Crystal, Case, Functional, Remark, Result
amorphous In-Ga-Zn oxide (In:Ga:Zn = 2:1:1), "O atom (neighbours Zn at 1.97 Å (which has 5 O), In at 2.10 Å (5 O), In at 2.21 Å (5 O), In at 2.48 Å (5 O)), defect-free, quenched sample 4, 1 eV broadening, energy scale calibrated to ZnO's measured peak", r2SCAN with half a core hole, such values missed their lab check; a learned potential made the glass, "rising-edge energy at 0.25 Mb in the O K-edge absorption spectrum 530.99 eV; O K-edge XAS centroid (528–548 eV) 538.64 eV; photon energy of the 1st of 4 absorption maxima at the oxygen K edge 532.7 eV; E_peak (O K-edge XAS, 2nd of 4 peaks) 535.6 eV; energy of the 3rd of 4 absorption maxima at the oxygen K edge 539.9 eV; O K-edge NEXAFS peak position (4th of 4) 543.5 eV"
amorphous Ga2O3, "O atom (neighbours Ga at 1.90 Å (which has 4 O), Ga at 1.93 Å (5 O), Ga at 1.93 Å (4 O)), defect-free, quenched sample 2, 1 eV broadening, energy scale calibrated to ZnO's measured peak", LAK with a full core hole on r2SCAN geometries, such values missed their lab check; a learned potential made the glass, "rising-edge energy at 0.25 Mb in the O K-edge absorption spectrum 532.76 eV; O K-edge XAS centroid (528–548 eV) 538.44 eV; photon energy of the 1st of 4 absorption maxima at the oxygen K edge 534.3 eV; E_peak (O K-edge XAS, 2nd of 4 peaks) 536.6 eV; energy of the 3rd of 4 absorption maxima at the oxygen K edge 538.6 eV; O K-edge NEXAFS peak position (4th of 4) 546.4 eV"
a-InGaZnO4 at a low density of 4.75 g/cm³, "O atom (neighbours Zn at 1.90 Å (which has 4 O), Zn at 1.93 Å (4 O), In at 2.08 Å (4 O)), defect-free, melt-quenched sample 3, broadened by 1 eV, energy scale aligned to the experimental peak of ZnO", LAK with a full core hole on r2SCAN geometries, such values missed their lab check; a learned potential made the glass, "rising-edge energy at 0.25 Mb in the O K-edge absorption spectrum 531.08 eV; O K-edge XAS centroid (528–548 eV) 538.30 eV; photon energy of the 1st of 3 absorption maxima at the oxygen K edge 534.0 eV; E_peak (O K-edge XAS, 2nd of 3 peaks) 542.2 eV; energy of the 3rd of 3 absorption maxima at the oxygen K edge 546.9 eV"
amorphous In-Ga-Zn-O (In:Ga:Zn = 10:1:1), "O atom (neighbours Zn at 1.98 Å (which has 5 O), In at 2.19 Å (5 O), In at 2.24 Å (6 O), In at 2.37 Å (6 O); 2.38 Å from the defect) at an O vacancy (charge +2; the missing O was bonded to 2 In and 1 Zn; nearest metals In at 2.1 Å, Zn at 2.2 Å, In at 2.6 Å, In at 3.3 Å and In at 3.4 Å), 1 eV broadening, energies calibrated against the measured ZnO peak", r2SCAN with half a core hole, such values missed their lab check; a learned potential made the glass, "rising-edge energy at 0.25 Mb in the O K-edge absorption spectrum 530.86 eV; O K-edge XAS centroid (528–548 eV) 538.09 eV; photon energy of the 1st of 2 absorption maxima at the oxygen K edge 533.7 eV; E_peak (O K-edge XAS, 2nd of 2 peaks) 537.2 eV"
a-In-Zn-O (cation ratio In:Zn = 1:1), "O atom (neighbours In at 2.02 Å (which has 5 O), In at 2.06 Å (6 O), In at 2.16 Å (5 O)), defect-free, melt-quenched sample 1, broadened by 1 eV, energy scale aligned to the experimental peak of ZnO", r2SCAN with half a core hole, such values missed their lab check; a learned potential made the glass, "rising-edge energy at 0.25 Mb in the O K-edge absorption spectrum 531.17 eV; O K-edge XAS centroid (528–548 eV) 538.31 eV; photon energy of the 1st of 2 absorption maxima at the oxygen K edge 533.4 eV; E_peak (O K-edge XAS, 2nd of 2 peaks) 538.9 eV"
amorphous In-Ga-Zn oxide (In:Ga:Zn = 4:1:1), "O atom (neighbours Ga at 1.80 Å (which has 4 O), In at 2.13 Å (6 O), In at 2.14 Å (6 O)), defect-free, quenched sample 4, 1 eV broadening, energy scale calibrated to ZnO's measured peak", r2SCAN with a full core hole, such values missed their lab check; a learned potential made the glass, "rising-edge energy at 0.25 Mb in the O K-edge absorption spectrum 532.07 eV; O K-edge XAS centroid (528–548 eV) 538.22 eV; photon energy of the 1st of 2 absorption maxima at the oxygen K edge 533.9 eV; E_peak (O K-edge XAS, 2nd of 2 peaks) 537.5 eV"
amorphous In-Ga-Zn-O (In:Ga:Zn = 5:1:6), O atom (of those within 4 Å) whose 1s level changes most at an O vacancy (charge +2), LAK with a full core hole on r2SCAN geometries, such values missed their lab check; a learned potential made the glass; some sites aren't minima in HSE06; some sites include a lasting rearrangement of the glass, "photon energy at which the O K-edge absorption cross-section rises to 0.25 Mb (mean of 16 sites, 1 eV broadening, calibrated on the experimental ZnO peak) 531.17 eV; minimum O K-edge absorption onset over 16 sites (cross-section threshold 0.25 Mb, 1 eV broadening, calibrated to the measured ZnO peak) 530.26 eV; maximum O K-edge absorption onset over 16 sites (cross-section threshold 0.25 Mb, 1 eV broadening, calibrated to the measured ZnO peak) 532.05 eV; SD (1σ) of the O K-edge XANES onset energy over 16 sites 0.52 eV; mean O K-edge centroid energy for 16 sites (528–548 eV window, 1 eV broadening, calibrated against the experimental ZnO peak) 538.29 eV; O K-edge absorption centroid (528–548 eV, 1 eV broadening, calibrated to the measured ZnO peak, minimum over 16 sites) 537.71 eV"
a-In-Ga-O (cation ratio In:Ga = 1:1), "O atom (neighbours Ga at 1.83 Å (which has 4 O), Ga at 1.86 Å (4 O), Ga at 1.96 Å (5 O)), defect-free, melt-quenched sample 3, broadened by 1 eV, energy scale aligned to the experimental peak of ZnO", r2SCAN with half a core hole, such values missed their lab check; a learned potential made the glass, "rising-edge energy at 0.25 Mb in the O K-edge absorption spectrum 533.46 eV; O K-edge XAS centroid (528–548 eV) 539.21 eV; photon energy of the 1st of 3 absorption maxima at the oxygen K edge 538.2 eV; E_peak (O K-edge XAS, 2nd of 3 peaks) 542.9 eV; energy of the 3rd of 3 absorption maxima at the oxygen K edge 547.1 eV"
amorphous In2O3, "O atom (neighbours In at 2.06 Å (which has 4 O), In at 2.21 Å (4 O), In at 2.24 Å (5 O); 2.84 Å from the defect) at an O vacancy (charge 0; the missing O was bonded to 3 In; nearest metals In at 1.7 Å, In at 2.0 Å, In at 2.6 Å, In at 3.8 Å and In at 3.8 Å), 1 eV broadening, energies calibrated against the measured ZnO peak", r2SCAN with half a core hole, such values missed their lab check; a learned potential made the glass; it may ionize in a larger cell, "rising-edge energy at 0.25 Mb in the O K-edge absorption spectrum 530.04 eV; O K-edge XAS centroid (528–548 eV) 537.96 eV; photon energy of the 1st of 5 absorption maxima at the oxygen K edge 531.2 eV; E_peak (O K-edge XAS, 2nd of 5 peaks) 535.1 eV; energy of the 3rd of 5 absorption maxima at the oxygen K edge 536.7 eV; O K-edge NEXAFS peak position (4th of 5) 542.0 eV"
amorphous In-Ga-Zn-O (In:Ga:Zn = 1:3:6), "O atom (neighbours Ga at 1.84 Å (which has 4 O), Zn at 2.04 Å (4 O), Zn at 2.06 Å (4 O), In at 2.20 Å (6 O); 3.68 Å from the defect) at an O vacancy (charge +2; the missing O was bonded to 2 In, 1 Ga and 1 Zn; nearest metals In at 2.0 Å, Zn at 2.2 Å, Ga at 2.3 Å, In at 2.7 Å and Zn at 3.3 Å), 1 eV broadening, energies calibrated against the measured ZnO peak", r2SCAN with a full core hole, such values missed their lab check; a learned potential made the glass; includes a lasting rearrangement of the glass, "rising-edge energy at 0.25 Mb in the O K-edge absorption spectrum 532.48 eV; O K-edge XAS centroid (528–548 eV) 538.61 eV; photon energy of the 1st of 3 absorption maxima at the oxygen K edge 534.5 eV; E_peak (O K-edge XAS, 2nd of 3 peaks) 537.4 eV; energy of the 3rd of 3 absorption maxima at the oxygen K edge 542.5 eV"
a-In-Zn-O (cation ratio In:Zn = 1:3), "O atom (neighbours Zn at 1.98 Å (which has 4 O), In at 2.12 Å (5 O), In at 2.13 Å (5 O), In at 2.31 Å (6 O)), defect-free, melt-quenched sample 2, broadened by 1 eV, energy scale aligned to the experimental peak of ZnO", LAK with a full core hole on r2SCAN geometries, such values missed their lab check; a learned potential made the glass, "rising-edge energy at 0.25 Mb in the O K-edge absorption spectrum 531.58 eV; O K-edge XAS centroid (528–548 eV) 538.65 eV; photon energy of the 1st of 4 absorption maxima at the oxygen K edge 533.2 eV; E_peak (O K-edge XAS, 2nd of 4 peaks) 539.4 eV; energy of the 3rd of 4 absorption maxima at the oxygen K edge 542.1 eV; O K-edge NEXAFS peak position (4th of 4) 546.1 eV"
amorphous In-Ga-Zn-O (In:Ga:Zn = 1:3:2), "O atom (neighbours Ga at 1.89 Å (which has 3 O), Zn at 1.98 Å (4 O), Zn at 2.06 Å (5 O), Zn at 2.08 Å (5 O); 2.72 Å from the defect) at an O vacancy (charge 0; the missing O was bonded to 3 Ga; nearest metals Ga at 1.4 Å, Ga at 1.6 Å, Ga at 3.3 Å, Zn at 3.3 Å and Zn at 3.3 Å), 1 eV broadening, energies calibrated against the measured ZnO peak", r2SCAN with a full core hole, such values missed their lab check; a learned potential made the glass, "rising-edge energy at 0.25 Mb in the O K-edge absorption spectrum 531.76 eV; O K-edge XAS centroid (528–548 eV) 538.77 eV; photon energy of the 1st of 3 absorption maxima at the oxygen K edge 534.7 eV; E_peak (O K-edge XAS, 2nd of 3 peaks) 536.5 eV; energy of the 3rd of 3 absorption maxima at the oxygen K edge 538.8 eV"